First-principles data

Within GGA-PBE, ErIr₂Si in #62 (remark: 4f moments left out) is found to have a magnetic moment of 0.00 Bohr magnetons per atom.

Ti₂Ru₄GeSi in #123 was studied in r²SCAN, where its magnetic moment equals 0.00 Bohr magnetons per atom.

Within r²SCAN, Cs₂CdPdBr₆ in #225 is found to have a magnetic moment of 0.00 Bohr magnetons per atom.

Within r²SCAN, TlICl₄ in #66 is found to have a magnetic moment of 0.00 Bohr magnetons per atom.

Within r²SCAN, Na₂ZnGe in #63 is found to have a magnetic moment of 0.00 Bohr magnetons per atom.

LaOBr (lanthanum oxybromide) in #198 was studied in HSEsol, where its magnetic moment equals 0.00 Bohr magnetons per atom.

LaCoPd4 in P4/mmm was studied in GGA-PBE, where its magnetic moment equals 0.00 Bohr magnetons per atom.

Mn₆Ru₂Pt in #139 was studied in r²SCAN, where its magnetic moment equals 0.00 Bohr magnetons per atom.